Computed values

transition-state theory on HSE06-D3(BJ)//r²SCAN+rVV10 (no better than guessing on published processes) gives the initial uptake of (cyclopentadienyl)trimethoxohafnium with no inhibitor on amorphous Si3N4 with 4.3 NH2 and 4.3 NH per nm² versus amorphous SiO2 with 4.1 OH per nm² (precursor at 10 Pa) (remark: r2SCAN+rVV10 missed its lab check on sticking probabilities; first steps on ideal surfaces, not a film's selectivity; one patch of a glass that a learned potential made; the slab has a lower form; this approach missed its lab check on selectivity) a log10 of the uptake rate on Si3N4 over that on SiO2 (150 °C) of -2.1, a log10 of the uptake rate on Si3N4 over that on SiO2 (250 °C) of -3.4 and a log10 of the uptake rate on Si3N4 over that on SiO2 (350 °C) of -3.9.